Compound, Space group, Theory, Result
SVPO, "C2/m, no. 12", HSE06, electronic dielectric constant 3.86; lowest Γ-point optical vibrational wavenumber 10 cm⁻¹; frequency of the highest optical mode at the Γ point (LO–TO splitting included) 1121 cm⁻¹
InLuPd, "P-62m, no. 189", r2SCAN, bulk modulus B0 102 GPa